Computed values

Calculations on rhombohedral NbTi$_3$C$_4$ (niobium titanium carbide) (space group R$\bar{3}$m, no. 166) with LDA yield a near-Fermi-level density of states (DOS, window half-width ≈ 0.4 eV) of 0.245 states/eV per atom. Calculations on a neutral interstitial hydrogen atom (H$_{\mathrm{i}}$) in hexagonal Li$_4$Sr intermetallic (space group P6$_3$/mmc, no. 194) (periodic cell with 30 atoms) with AM05 yield a near-Fermi-level density of states (DOS, window half-width ≈ 0.4 eV) of 0.606 states/eV per atom.